HSEsol run on In3Ga2AlAs6 in Cm finished: calculated band gap = 0.76 eV
PBEsol run on Ag3Ni2In in P-6m2 finished: D(E) averaged from about 0.2 eV below to about 0.2 eV above EF = 0.606 states/eV per atom
r2SCAN+D3(BJ) run on CuAlTi2O6 in R3 (remark: doubtful) finished: average ε∞ = 8.243, directionally averaged long-wavelength refractive index = 2.871
PBE run on RuNiAgAl2 in I4mm finished: volume per atom = 14.3 Å3/atom
PBE+U run on GdAu2Al in Pnma finished: cell length a = 7.996 Å, lattice parameter b = 7.152 Å, c-axis lattice parameter = 5.727 Å
LDA run on TiSn2S5Se in P3m1, +0.75% uniaxial strain along [0001] finished: strain energy = 0.123 meV per atom, uniaxial stress σ (positive in tension) = 0.229 GPa
MACE-MPA-0 (machine-learned potential) run on Zn2GaAl3O8 in Cm, -4.5% biaxial strain in the (010) plane finished: strain energy = 34.98 meV per atom, ⟨σ∥⟩ (tension positive) = -11.82 GPa
PET-OMAD-S (machine-learned potential) run on Pb2SSe in R-3m, +1% biaxial strain in the (11-20) plane (remark: without LO-TO splitting) finished: highest-frequency Γ mode without LO–TO splitting = 177 cm⁻¹
PBEsol run on A15 trivanadium silicide in Pm-3n finished: D(E) averaged from about 0.2 eV below to about 0.2 eV above EF = 1.528 states/eV per atom
PBE run on L10 TiGa finished: formation enthalpy = -0.47 eV/atom
Tersoff (force field) run on GeSi4 in R3m, +1.12% shear strain between [11-20] and [1-100] finished: strain energy = 0.470 meV per atom, shearing stress = 0.656 GPa
r2SCAN run on FeZn5O6 in Cm (remark: doubtful) finished: D(E) averaged from about 0.4 eV below to about 0.4 eV above EF = 0.121 states/eV per atom, spin polarization P close to the Fermi level = -76.77 %